Q: What does r2SCAN+rVV10 give for Sb₃SnTe₆ (Cm) (remark: metallic, and in good metals electrons carry most of the heat)?
A: The B/G ratio is 2.13, the P-wave velocity V_P is 2.86 km s⁻¹, the transverse speed of sound is 1.54 km s⁻¹, the average sound velocity is 1.71 km s⁻¹, the characteristic Debye temperature Θ is 160 K and the minimum lattice thermal conductivity is 0.32 W/m-K.

Q: What does DFT-r2SCAN give for YAuOTe (Cmme)?
A: The mean net atomic charge of Y from Bader analysis is 2.13 e, the mean net atomic charge of Au from Bader analysis is -0.07 e, the mean net atomic charge of O from Bader analysis is -1.44 e and the mean net atomic charge of Te from Bader analysis is -0.62 e.

Q: What does r2SCAN shifted to the HSE06 gap give for AgZn(SeO4)2 (C2/m)?
A: The 589 nm refractive index for polarization 19° off the c-axis is 2.22, the RI at 589 nm (vibration direction 14° from b) is 2.43 and the RI at 589 nm (vibration direction 24° from a) is 2.69.

Task: estimate the DFT-HSE06 result for SrSeO4 (I41/a).
Answer: theoretical minimum direct band gap 5.95 eV and bandgap calculated with spin–orbit coupling (SOC) 5.87 eV

Q: What does r2SCAN+rVV10 give for RbAuNpTe3 (Cmcm)?
A: The electron effective mass along a is 2.5 mₑ, the conduction-band effective mass along c is 5.7 mₑ and the effective mass of electrons along the crystallographic b axis is 9.2 mₑ.

Task: estimate the r2SCAN shifted to the HSE06 gap result for BLiS₃Sr (Pnma).
Answer: n_∞ 2.11, electronic dielectric constant 4.44, refractive index n (λ = 589 nm) 2.18, optical birefringence (λ → ∞) 0.129, birefringence Δn at 589 nm 0.155 and constringence 19

Task: estimate the DFT-HSE06 result for BiMoO₆Y (P3̄1c).
Answer: theoretical energy band gap 1.8 eV

Task: estimate the DFT-r2SCAN result for AlCaCu₂Zn (Imm2).
Answer: Ca 3d PDOS at E_F (states/eV/Ca atom) 0.68, Cu 3d PDOS at E_F (states/eV/Cu atom) 0.10, Zn 3d PDOS at E_F (states/eV/Zn atom) 0.012 and Al 3p PDOS at E_F (states/eV/Al atom) 0.64

Task: estimate the DFT-r2SCAN result for Na2VAs2 (Ibam).
Answer: shortest V–As bond length 2.40 angstrom and shortest Na–As bond length 3.02 angstrom

Task: estimate the DFT-r2SCAN result for Ca2LaAg3 (Cmmm).
Answer: hyperbolic spectral bandwidth Δ(ħω) 0.00 eV and average interband contribution to Im(ε) in the 800–2500 nm range 25

Task: estimate the DFT-r2SCAN result for Os₂Pr (Fd3̄m) (remark: metallic, and in good metals electrons carry most of the heat).
Answer: B/G ratio 14.3, P-wave velocity V_P 3.84 km s⁻¹, transverse speed of sound 0.97 km s⁻¹, average sound velocity 1.11 km s⁻¹, characteristic Debye temperature Θ 123 K and minimum lattice thermal conductivity 0.45 W/m-K

Task: estimate the DFT-r2SCAN result for Co₂ScTi₂ (P4/mbm).
Answer: 400–700 nm absorption cross section per volume of a sphere in water in the small-particle limit 11 μm²/μm³ and 700–1350 nm absorption cross section per volume of a sphere in water in the small-particle limit 4.1 μm²/μm³

Q: What does DFT-r2SCAN give for In₄Pd₅Zr (P4/mmm)?
A: The mean Bader basin volume V_Bader of Zr is 13.1 Å3, the mean Bader basin volume V_Bader of Pd is 19.4 Å3 and the mean Bader basin volume V_Bader of In is 17.1 Å3.

Task: estimate the DFT-r2SCAN result for BiLaO₂Sc (Cmcm).
Answer: magnitude of e²qQ/h at the Bi site 736 MHz, highest zero-field quadrupole resonance frequency of the Bi nuclei 123 MHz, EFG V_zz (Sc) 5.82 ×10²¹ V/m², Sc-site field-gradient asymmetry parameter 0.18, magnitude of e²qQ/h at the Sc site 30.9 MHz and highest zero-field quadrupole resonance frequency of the Sc nuclei 6.61 MHz

Q: What does DFT-r2SCAN give for CaHfNa₂Se₄ (P2/m)?
A: The theoretical lowest direct energy gap with spin–orbit effects is 1.14 eV.

Task: estimate the DFT-r2SCAN result for Au₃Ca₃Sn₂ (Cmcm).
Answer: ΔH_f -0.7 eV/atom